Computed values

ordered W0.75Mo0.25Ge0.25Si1.75 in Imm2 was studied in PBEsol, where its mean density of states in a window of roughly ±0.4 eV centred on EF equals 0.141 states/eV per atom.

MnFe2Co4Ni5 in Pmmm (+3.6% uniaxial strain along [001], other dimensions held) was studied in vdW-DF, where its mean density of states in a window of roughly ±0.4 eV centred on EF equals 1.006 states/eV per atom, its spin polarization near EF equals -31.48 % and its max. atomic spin moment ms equals 2.858 μ_B.

Au in I4/mmm was studied in LDA, where its mean density of states in a window of roughly ±0.4 eV centred on EF equals 0.296 states/eV per atom.

ordered Zr0.5Hf0.5Si in Pm was studied in PBEsol, where its mean density of states in a window of roughly ±0.4 eV centred on EF equals 0.289 states/eV per atom.

Within revPBE, klockmannite CuSe in P6_3/mmc is found to have a mean density of states in a window of roughly ±0.4 eV centred on EF of 0.314 states/eV per atom.

Within PBEsol, FePb2TaO6 in Pmma (remark: not the ground state; doubtful) is found to have a mean density of states in a window of roughly ±0.4 eV centred on EF of 0.206 states/eV per atom and a spin polarization near EF of -46.56 %.

Within LAK, Co2Al5 in P6_3/mmc (+3% biaxial strain in the (0001) plane) is found to have a mean density of states in a window of roughly ±0.4 eV centred on EF of 0.289 states/eV per atom.

BaNi2PAs in P4mm (spins alternating (001) planes) was studied in rVV10, where its mean density of states in a window of roughly ±0.4 eV centred on EF equals 0.634 states/eV per atom and its max. atomic spin moment ms equals 0.327 μ_B.

Within PBEsol, Co2Al13Sn in Amm2 is found to have a mean density of states in a window of roughly ±0.4 eV centred on EF of 0.524 states/eV per atom.

Within PBEsol, MnFePtPd in Pmmm (remark: doubtful: the average over energy may be far from the value at the Fermi level itself, and can even change the other way) is found to have a mean density of states in a window of roughly ±0.4 eV centred on EF of 0.823 states/eV per atom.

TiCrO4 in Pmn21 (+2.25% shear strain between [010] and [001]) was studied in PBEsol, where its mean density of states in a window of roughly ±0.4 eV centred on EF equals 0.195 states/eV per atom, its spin polarization near EF equals 99.77 %, its max. atomic spin moment ms equals 1.634 μ_B, its ΔE vs. the undeformed cell equals 0.634 meV per atom and its shear stress equals 0.867 GPa.

TiPt7Si5Ge3 in Pm (+2.25% uniaxial strain along [100]) was studied in LDA, where its mean density of states in a window of roughly ±0.4 eV centred on EF equals 0.413 states/eV per atom, its ΔE vs. the undeformed cell equals 3.188 meV per atom and its axial stress under uniaxial loading (tensile positive) equals 2.867 GPa.